Calculated properties

- reaction SiH2Cl2* → SiH2Cl* + Cl* on Si-terminated MnP-type RhSi(011) (axes b < a < c) precovered with 4.4 PF3 per nm², supercell area of 1.58 nm²: harmonic transition-state theory on RPBE//rev-vdW-DF2 300 °C reverse rate constant per site at unit coverages, log10(k/s⁻¹) -1.3, log10 of the reactive sticking probability at 300 °C, assuming no blocking by the layer -28.7